compound; space group; system; functional; remark; result
SiSeS; C2/m, monoclinic; nitrogen dopant on a selenium site; DFT-HSE06; further charges may be stable; "acceptor ionization energy (0/−1) 0.99 eV; Ec − ε(0/−1) 2.15 eV"
monoclinic ZrO2; P21/c, monoclinic; chlorine at an interstitial site; DD-RSH-CAM; further charges may be stable; "ε(+3/+1) − Ev 1.97 eV; Ec − ε(+3/+1) 4.30 eV; ε(+1/0) − Ev 2.54 eV; donor ionization energy (+1/0) 3.74 eV; acceptor ionization energy (0/−1) 2.74 eV; Ec − ε(0/−1) 3.53 eV"
BeCdS2; I-42d, tetragonal; native beryllium interstitial; DFT-HSE06; further charges may be stable; "ε(+2/0) − Ev 2.71 eV; Ec − ε(+2/0) 0.82 eV"
half-Heusler CoTiSb; F-43m, cubic; carbon dopant on an antimony site; r2SCAN with HSE06 band edges; -; "ε(+3/+1) − Ev 0.37 eV; Ec − ε(+3/+1) 1.04 eV; ε(+1/0) − Ev 0.47 eV; donor ionization energy (+1/0) 0.94 eV; acceptor ionization energy (0/−1) 0.48 eV; Ec − ε(0/−1) 0.92 eV"
α-YSF; P4/nmm, tetragonal; native yttrium interstitial; r2SCAN with HSE06 band edges; further charges may be stable; "ε(+3/+2) − Ev 2.07 eV; Ec − ε(+3/+2) 0.21 eV; ε(+2/+1) − Ev 2.19 eV; Ec − ε(+2/+1) 0.09 eV; ε(+1/0) − Ev 2.26 eV; donor ionization energy (+1/0) 0.02 eV"
CdCu2GeTe2Se2; C2, monoclinic; germanium-site vacancy; r2SCAN+rVV10 with HSE06 band edges; further charges may be stable; "ε(+2/0) − Ev 0.38 eV; Ec − ε(+2/0) 0.40 eV"
Pb6B10O21; P-1; F on O's site, site 2i at 0.45 0.78 0.47; DFT-HSE06; -; "ε(+1/0) − Ev 3.69 eV; donor ionization energy (+1/0) 0.67 eV; acceptor ionization energy (0/−1) 3.72 eV; Ec − ε(0/−1) 0.64 eV"
BaGaBO3F2; P63/m, hexagonal; fluorine-site vacancy; DFT-HSE06; -; "ε(+1/−1) − Ev 5.12 eV; Ec − ε(+1/−1) 2.09 eV"
K2NiF4-type Ca2SiO4; -; native silicon interstitial; DFT-HSE06; -; "ε(+4/0) − Ev 3.58 eV; Ec − ε(+4/0) 2.55 eV; acceptor ionization energy (0/−1) 3.87 eV; Ec − ε(0/−1) 2.26 eV; ε(−1/−2) − Ev 4.70 eV; Ec − ε(−1/−2) 1.43 eV"
Y2SrO4; Fd-3m, cubic; hydrogen at an interstitial site; r2SCAN with HSE06 band edges; -; "ε(+1/−1) − Ev 3.67 eV; Ec − ε(+1/−1) 1.61 eV"
CdYCsSe3; Cmcm, orthorhombic; yttrium-site vacancy; r2SCAN+rVV10 with HSE06 band edges; further charges may be stable; "ε(+1/−1) − Ev 0.77 eV; Ec − ε(+1/−1) 2.37 eV; ε(−2/−3) − Ev 1.55 eV; Ec − ε(−2/−3) 1.59 eV"
rutile SnO2; P42/mnm, tetragonal; carbon dopant on an oxygen site; DFT-HSE06; "C_O(+6) may not be converged; C_O(+4) may not be converged; the host may rearrange around C_O(+4); the host may rearrange around C_O(+6)"; "ε(+6/+4) − Ev 1.13 eV; Ec − ε(+6/+4) 1.71 eV"
Al2GaN3; Cm, monoclinic; nitrogen-on-gallium antisite, site 2a at 0 0 0; r2SCAN with HSE06 band edges; -; "ε(+2/+1) − Ev 0.94 eV; Ec − ε(+2/+1) 3.74 eV; ε(+1/0) − Ev 2.31 eV; donor ionization energy (+1/0) 2.37 eV; acceptor ionization energy (0/−1) 2.76 eV; Ec − ε(0/−1) 1.92 eV"
α-Sb2Te3; -; magnesium dopant on an antimony site; DD-RSH-CAM; -; "acceptor ionization energy (0/−1) 0.00 eV; Ec − ε(0/−1) 0.30 eV"
normal spinel Mg2TiO4; Fd-3m; interstitial O; DFT-HSE06; -; "ε(+2/+1) − Ev 0.58 eV; Ec − ε(+2/+1) 5.72 eV; ε(+1/0) − Ev 1.29 eV; donor ionization energy (+1/0) 5.01 eV; ε(0/−2) − Ev 3.79 eV; Ec − ε(0/−2) 2.51 eV"
orthorhombic TiLa2O5; -; native oxygen interstitial; DFT-HSE06; further charges may be stable; "ε(0/−2) − Ev 2.08 eV; Ec − ε(0/−2) 3.04 eV"